Within r2SCAN+D4, AgCuF6 [R-3] (-1.2% biaxial strain in the (11-20) plane) is found to have a V/N of 12.0 A^3/atom.
HfIrPdIn [F4̄3m, cubic] was studied in AM05, where its N(E) within ~0.2 eV of EF equals 0.571 states/eV per atom and its Fermi velocity averaged over the Fermi surface equals 4.815 10⁵ m/s.